Computed values

H-terminated Si(110) (one H per top-layer Si atom), reaction Si-H* + PH3 → Si-PH2* + H2, surface cell area 1.25 nm² | ωB97M-V//r2SCAN+rVV10 (remark: not checked against measurements) | reaction energy (from the separated reactants to the adsorbed products) -0.15 eV | reaction energy (from the separated reactants to the separated products) -0.10 eV | desorption energy of the gaseous product 0.04 eV
the reaction CH3F* → CH3* + F* on Ir(211) | optB88-vdW//rev-vdW-DF2 (remark: not checked against measurements) | reaction energy (each species adsorbed separately) -1.30 eV
rutile SnO2, Si atom occupying a Sn lattice site (Si_Sn), charge +1, spin 1/2, about C2v symmetry, nucleus: O with 1 Si at 2.13 Å and 2 Sn at 2.24 Å, with the most spin | HSE06 | principal ¹⁷O hyperfine value (smallest in size) 76.3 MHz | principal ¹⁷O hyperfine value (middle in size) 76.7 MHz | principal ¹⁷O hyperfine value (largest in size) -313 MHz | core-polarization part of the isotropic ¹⁷O hyperfine coupling 113 MHz
amorphous In-Ga-Zn oxide (In:Ga:Zn = 3:1:1), In atom (bonded to 4 O; to 5 O without the defect; 2.16 Å from the defect) at an O vacancy (charge 0; the missing O was bonded to 2 In and 1 Zn; nearest metals In at 1.3 Å, In at 2.2 Å, Zn at 2.8 Å, Ga at 3.2 Å and In at 3.5 Å) | HSE06 on r2SCAN geometries (remark: such values missed their lab check, which had only other elements; a learned potential made the glass; includes a lasting rearrangement of the glass; the sign means little, as η is near 1) | quadrupole coupling C_Q of ¹¹⁵In 288 MHz
a-SiO2 with a surface OH coverage of 4.1 per nm², reaction [C2F3O2]* + HfCl4 → Cl* + [C2F3O2]HfCl3 at a full inhibitor layer of CF3COOH (bound by CF3COOH + OH* → C2O2F3* + H2O; 3.4 per nm²), less one molecule per cell,, surface cell area 1.45 nm² | r2SCAN+rVV10 (remark: one patch of a glass that a learned potential made; the slab has a lower form) | reacting Hf-O distance at the transition state 2.22 Å | reacting Cl-Si distance at the transition state 2.18 Å | reacting Hf-Cl distance at the transition state 2.69 Å | reacting O-Si distance at the transition state 2.16 Å
SiBrCl2/MoSi2(10-11) (hexagonal phase, Si termination) | r2SCAN+rVV10//rev-vdW-DF2 (remark: the same calculation in rev-vdW-DF2 missed its lab check) | formation energy (against HCl(g), SiH4(g), HBr(g) and H2(g)) -3.16 eV
hexagonal Co in P63/mmc, (01-18) slab, vicinal to (0001), no surface reconstruction | LDA on rescaled PBEsol geometries (remark: not checked against measurements) | work function 5.07 eV; vs measured: Co (phase not stated): work function 5 eV (clean surface in vacuum)
amorphous In-Ga-Zn oxide (In:Ga:Zn = 3:1:2), O atom (bonded to 3 In and 1 Zn at 2.01 to 2.34 Å), defect-free, quenched sample 7 | HSE06 on r2SCAN geometries (remark: such values missed their lab check; a learned potential made the glass) | quadrupole coupling C_Q of ¹⁷O 4.51 MHz
the reaction CH2C* → CHC* + H* on Si-terminated MnP-type RhSi(011) (axes b < a < c) | rev-vdW-DF2 | C-H distance in the transition state (breaking bond) 1.54 Å | magnitude of the transition state's imaginary frequency (rigid slab) 861 cm-1 | net Bader charge on the adsorbate in the transition state -1.61 e | zero-point correction to the forward barrier -0.14 eV
free-standing pristine monolayer 1T-PtS2 | HSE06+rVV10 on r2SCAN+rVV10 geometries | highest filled level relative to the vacuum -7.11 eV | lowest empty level relative to the vacuum -4.36 eV
wurtzite GaN, S atom occupying a N lattice site (S_N), minimum-energy configuration at every charge state | DD-r2SCAN (remark: not checked against measurements) | lowest principal value of the elastic dipole (positive if it expands the crystal) (charge +1, Fermi level at the valence band top) 14.9 eV | middle principal value of the elastic dipole (positive if it expands the crystal) (charge +1, Fermi level at the valence band top) 17.2 eV | highest principal value of the elastic dipole (positive if it expands the crystal) (charge +1, Fermi level at the valence band top) 17.2 eV
the reaction Ru(Me-amd)(CO)2* → Ru(CO)2* + Me-amd* on Al-terminated RuAl(100), Me-amd: N,N'-dimethylacetamidinate | RPBE//rev-vdW-DF2 (remark: this method puts whole depositions too far uphill) | reaction energy (each species adsorbed separately) -1.46 eV